Calculated properties

Compound  Space group  Method  Remark  Highest optical phonon frequency at Γ [cm^-1]
Li2Pb2S3  C2/m  LDA  doubtful: it relaxed to a cell whose proportions differ from the given one's by over 8%; without LO-TO splitting  436